[BEEF-vdW] ZrAg2In (space group Fm-3m), (110) surface, 4.7 Å film: N(E) within ~0.2 eV of EF = 0.837 states/eV per atom
[hybrid DFT (HSE06)] Mo-Co compound MoCo2 (space group Cmcm), (001) facet, film thickness 6.1 Å: N(E) within ~0.2 eV of EF = 0.499 states/eV per atom, spin polarization near the Fermi level = 30.89 %, highest spin magnetic moment among all atomic sites = 1.967 μ_B